Simulation summary

Crystal	Space group	System	Method	Remark	Result
Hf4Si2CN	P-3m1	-	optB86b-vdW	-	V/N 15.1 Å3/atom
Mg3NiO4	Pm-3m	under uniaxial strain of +1.5% in the [110] direction	r²SCAN+rVV10	-	V/N 9.2 Å3/atom
NbAuAl2	P4/mmm	+2% (100) biaxial strain, out-of-plane dimension fixed	rMS-RPBEl	-	density of electronic states g(E) within roughly 0.2 eV on either side of the Fermi level 0.344 states/eV per atom; ⟨vF⟩ 4.850 10⁵ m/s; elastic strain energy 12.45 meV/atom; mean biaxial stress (tension positive) 6.084 GPa
Co2Sn3Pb	Fmm2	at 4 gigapascals	PET-OMat-S (machine-learned potential)	-	softest optical mode frequency at q = 0 (negative if unstable) 95.43 cm^-1
TiReSSe3	P3m1	-	HSE06+D3(BJ)	-	ΔHf -0.75 eV atom⁻¹
Zr4AgGa	I422	-	MS-PBEl	-	density of electronic states g(E) within roughly 0.2 eV on either side of the Fermi level 1.113 states/eV per atom
WZr4TiN6	P4mm	on the lattice of HfZr4TiN6	AM05	-	density of electronic states g(E) within roughly 0.4 eV on either side of the Fermi level 0.453 states/eV per atom
La6MoO12	R-3	-	r2SCAN meta-GGA	-	calculated VBM–CBM gap 2.78 eV
In3AlAs2Sb2	Cmm2	-1% uniaxial strain along [010]	BEEF-vdW	-	V/N 31.7 Å3/atom
RhPtZnCd	Pmmm	constrained to the RhPtZnIn lattice	r2SCAN meta-GGA	-	electron-phonon coupling strength λ 0.221; electron mean free path at 300 K 16.34 nm
Cr2GaC	C2/m	-	HSE06 hybrid DFT	-	net magnetization 1.40 μB/atom
ScTaGa	P4/nmm	-	SG4	-	calculated VBM–CBM gap 0.00 eV
NbNi8	I4/mmm	-	HISS	doubtful: the cell isn't fully relaxed	net magnetization 0.55 μB/atom
MoRh6Si	P4/mmm	-	PET-OMAD-S (machine-learned potential)	-	elastic stiffness coefficient c44 180.0 GPa; νH 0.284; isotropic aggregate VP 6.301 km/s; polycrystalline shear wave velocity 3.460 km/s; ΘD (elastic) 483.2 K
Co6N	P-31m	-	r2SCAN meta-GGA	-	V/N 10.3 Å3/atom
RbCaSbI6	P312	-	HISS+SOC	-	calculated VBM–CBM gap 3.08 eV